amorphous Si₄₄O₆₆ (SiOₓ, x = 1.5), one HF molecule by r2SCAN on r2SCAN+rVV10 geometries (remark: not checked against measurements; the glass is a bond-switching model) -> E_sol (most stable site, vs. free gas, < 0 if bound, median of 5 cells) -0.45 eV
amorphous MgSiO3, one Kr atom by rev-vdW-DF2 on r2SCAN+rVV10 geometries (remark: not checked against measurements; a learned potential made the glass; in some cells counted from a lower form of the glass) -> E_sol (most stable site, vs. free gas, < 0 if bound, median of 5 cells) 0.84 eV
amorphous MgAl2O4, one triplet O2 molecule by PBE0-D3(BJ) on r2SCAN+rVV10 geometries (remark: not checked against measurements; a learned potential made the glass; the search can miss sites where the gas takes an electron or reacts; in some cells the gas is partly an ion, which semilocal DFT favours) -> E_sol (most stable site, vs. free gas, < 0 if bound, median of 5 cells) 0.97 eV
amorphous GeSe2, one N2 molecule by PBE0-D3(BJ) on r2SCAN+rVV10 geometries (remark: not checked against measurements; a learned potential made the glass; in some cells counted from a lower form of the glass) -> E_sol (most stable site, vs. free gas, < 0 if bound, median of 5 cells) -0.23 eV
borosilicate glass with four B to 15 Si (modelled as Si30B8O72), one H2O molecule by PBE0-D3(BJ) on r2SCAN+rVV10 geometries (remark: not checked against measurements; the glass is a bond-switching model) -> E_sol (most stable site, vs. free gas, < 0 if bound, median of 5 cells) -0.50 eV
As₂Se₃ glass, one HF molecule by r2SCAN+rVV10 (remark: not checked against measurements; a learned potential made the glass) -> E_sol (most stable site, vs. free gas, < 0 if bound, median of 5 cells) -0.53 eV, median of the minimum-energy-site solution energies of 5 cells (ZPVE included, free gas as reference, negative means bound) -0.49 eV
ZrSiO₄ glass, one H2 molecule by r2SCAN+rVV10 (remark: not checked against measurements; a learned potential made the glass) -> E_sol (most stable site, vs. free gas, < 0 if bound, median of 5 cells) -0.09 eV, median of the minimum-energy-site solution energies of 5 cells (ZPVE included, free gas as reference, negative means bound) 0.01 eV